Simulation summary

| Formula | Space group | Method | net magnetic moment μ [μB/atom] |
|---|---|---|---|
| TiTaO4 | I41md | PBEsol | 0.16 |